DFT results

Calculations on Ca3NbFe2S9 [P-3m1] with HSE06 yield an electronic density of states near the Fermi level (within about 0.4 eV) of 0.253 states/eV per atom, a spin polarization around the Fermi energy of -7.94 % and a largest single-site spin moment (m_max) of 3.822 μ_B. With PBEsol, we obtain for BaIn [I4/mmm] a volume of 35.3 Å^3/atom. Calculations on Sr3In2SnGe [No. 44] with PBEsol yield a formation energy from the elements of -0.56 eV atom⁻¹. Calculations on C4H8N2O2Se [No. 2] with r2SCAN+D3(BJ) yield a calculated energy band gap of 2.59 eV. Calculations on La2BiAs [No. 123] (P = 1.5 GPa) with r2SCAN+rVV10 yield an electronic density of states near the Fermi level (within about 0.2 eV) of 0.070 states/eV per atom. With BEEF-vdW, we obtain for HfMnRhGe [F-43m] a formation energy from the elements of -0.48 eV atom⁻¹. Calculations on BaNiBiO6 [No. 149] (lattice parameters set to BaPtBiO6 values) with PBEsol yield a net spin moment of 0.11 μB/atom. With MACE-MPA-0 (machine-learned potential), we obtain for CrCo5Cu2 [No. 139] (remark: without LO-TO splitting) a maximum zone-center phonon frequency (no LO-TO splitting) of 235 cm⁻¹. With PBEsol, we obtain for InSbCl6 [No. 12] a reciprocal of the direction-averaged inverse hole effective mass of 1.057 m0. With LDA, we obtain for MgAg2SnS4 [No. 111] a m_e* of 0.11 m0. Calculations on Nb5Ni2 [I4/mmm] (at 8 GPa) with HSE06 yield a volume of 15.2 Å^3/atom. With PBEsol, we obtain for Mg3Pt2Ga4 [No. 12] an electronic density of states near the Fermi level (within about 0.2 eV) of 0.272 states/eV per atom. With r²SCAN, we obtain for Ta4V3CrFe4 [No. 10] a volume of 13.5 Å^3/atom. Calculations on Au2Ag6P [No. 71] with PET-OMAD-S (machine-learned potential) yield a volume of 16.5 Å^3/atom. Calculations on TaNiAgAl [No. 216] with MACE-MPA-0 (machine-learned potential) yield a formation energy from the elements of 0.00 eV atom⁻¹. With r²SCAN, we obtain for Ta9Ir [C2/m] (+2% uniaxial strain along [010]) a maximum first-shell Ta–neighbour separation r_max of 3.325 angstrom and an average lateral strain of -0.679 %. With r2SCAN+rVV10, we obtain for TiMnO4 [P21/c] (remark: doubtful: it includes the strain energy of another functional's geometry) a formation energy from the elements of -2.74 eV atom⁻¹. With HSE06, we obtain for Co2Pt2Ni3 [C2/m] (remark: doubtful: it relaxed to a cell whose proportions differ from the given one's by over 8%) a lowest zone-center optical phonon frequency (negative if imaginary) of -190.0 cm⁻¹. With LAK, we obtain for Pd3WSe5 [No. 146] a calculated energy band gap of 0.00 eV. With r2SCAN+rVV10, we obtain for GeBiS [No. 12] a formation energy from the elements of -0.18 eV atom⁻¹. Calculations on Y3VCo8 [No. 160] with r²SCAN yield an electronic density of states near the Fermi level (within about 0.4 eV) of 0.911 states/eV per atom, a spin polarization around the Fermi energy of -35.61 % and a largest single-site spin moment (m_max) of 1.962 μ_B. With r²SCAN, we obtain for C4N5Te3 [No. 2] an electronic density of states near the Fermi level (within about 0.4 eV) of 0.191 states/eV per atom. Calculations on MnBr2Cl [No. 40] with r²SCAN (remark: doubtful: it includes the strain energy of another functional's geometry) yield a formation energy from the elements of -1.11 eV atom⁻¹. Calculations on B2 W0.5Mo0.5 (under biaxial strain of -1% in the (001) plane) with SevenNet-0 (machine-learned potential) yield a lowest zone-center optical phonon frequency (negative if imaginary) of 106.3 cm⁻¹. Calculations on SrCu2Se4 [No. 88] (ε_biax = +3.6% in the (001) plane, all other strains zero) with r²SCAN yield a calculated energy band gap of 0.00 eV. Calculations on Pd6CoAl2 [No. 69] with rMS-RPBEl yield an electronic density of states near the Fermi level (within about 0.2 eV) of 0.372 states/eV per atom, a spin polarization around the Fermi energy of -17.10 % and a largest single-site spin moment (m_max) of 2.090 μ_B. With TASK, we obtain for Ge2Te3 [No. 162] (+1.5% [0001] uniaxial strain, lateral dimensions fixed) an electronic density of states near the Fermi level (within about 0.2 eV) of 0.330 states/eV per atom. With r²SCAN, we obtain for V2CrRuN4 [P3m1] an electronic density of states near the Fermi level (within about 0.2 eV) of 0.596 states/eV per atom. With Stillinger-Weber (force field), we obtain for Zn6STe5 [No. 156] (under biaxial strain of -1.5% in the (10-10) plane) a strain-induced change in total energy of 4.029 meV per atom and a ⟨σ_∥⟩ (tension positive) of -1.653 GPa. Calculations on HfTi2C2 [P3m1] with PBEsol yield a volume of 13.0 Å^3/atom. With PET-OMat-S (machine-learned potential), we obtain for NaFeSb2O6 [No. 146] (remark: not the ground state) a volume of 14.0 Å^3/atom. Calculations on ZrRhPdPt [Pmmm] with LDA yield a volume of 15.1 Å^3/atom.